formula; symmetry; functional; ε′(633 nm); imaginary part of the relative permittivity at 633 nm
C40 TaGe2; P6422; r2SCAN; 23; 28
LaRh₂Ga₉; P6/mmm; r2SCAN; -3.5; 40
BaAg2Bi2; I4/mmm; r2SCAN+rVV10; 3.3; 12
CrPt₆Ga; P4/mmm; r2SCAN; -2.2; 29
Ba₂Rh₃Sn; R-3m; r2SCAN; -3.4; 19
Cu8Zn3; C2/m; r2SCAN; -16; 2.1
RuAgSn₄; I4/mcm; r2SCAN; 14; 26
SrCaPtGa; Amm2; r2SCAN; -6.0; 11
Sr₂AuGe₂; C2/m; r2SCAN; 6.6; 12
Zr₆PtO; P-1; r2SCAN; -0.09; 24
Ca₂AlSn₂; C2/m; r2SCAN; 6.4; 20
Mg₃TiPt₄; P4/mmm; r2SCAN; -8.6; 17
SrRh₄As₁₂; Im-3; r2SCAN; 23; 11
AgZn; Cmcm; r2SCAN; -14; 11
Lu₂NS; P6₃/mmc; r2SCAN; 7.0; 7.3
ScMgPt₂; Cmmm; r2SCAN; -11; 12